Computed values

PBEsol gives Pb5Sn3SSe7 [Pm] a calculated HOMO-LUMO gap of 0.000 eV.

r2SCAN gives Pd_Cu in cubic Cu6SnWSe8 [F-43m] (substituted fraction x = 1/24) a calculated HOMO-LUMO gap of 0.000 eV.

HSE06 gives orthorhombic CuSiO3 [Pmma] (remark: not the ground state) a calculated HOMO-LUMO gap of 3.804 eV and a maximum site-projected spin moment of 0.752 μ_B.

r²SCAN+rVV10 gives CoSi31 [P1] (far pair) a calculated HOMO-LUMO gap of 0.047 eV.

HSE06 gives Te_As in triclinic TaNb5AsP5 [P1] (substituted fraction x = 1/4) (remark: doubtful: the cell isn't fully relaxed) a calculated HOMO-LUMO gap of 0.000 eV.

LDA predicts that Se_P (next to 2 Ga and 2 In) in orthorhombic In3Ga5P2Sb6 [Pmm2] (substituted fraction x = 1/4) has a calculated HOMO-LUMO gap of 0.000 eV.

HSE06 predicts that V_As× in tetragonal CdSnAs2 [P-4m2] (32-atom host supercell) has a calculated HOMO-LUMO gap of 0.000 eV.

HSE06+D3(BJ) predicts that Te_Se (next to 2 Pd and 1 Sn) in monoclinic PdSnSe4 [C2/m] (substituted fraction x = 1/24) has a calculated HOMO-LUMO gap of 0.134 eV.

SOGGA gives a neutral Sb-on-Ga antisite (site 5 of 5) in Ga5Al3As2Sb6 [Pm] (32-atom cell) a calculated HOMO-LUMO gap of 0.000 eV.

DD-PBE0 predicts that tetragonal K3VO8 [I-42m] has a calculated HOMO-LUMO gap of 5.078 eV.

PBEsol predicts that As_In× (next to 2 As and 2 P) in triclinic In2Ga4P3As3 [P1] (24-atom host supercell) has a calculated HOMO-LUMO gap of 0.000 eV.

HSE06 predicts that Cu_Zn (site 3 of 3) in monoclinic Zn3Mo2O9 [P21/m] (substituted fraction x = 1/6) has a calculated HOMO-LUMO gap of 3.439 eV, a total magnetic moment per cell of 1 μ_B and a maximum site-projected spin moment of 0.771 μ_B.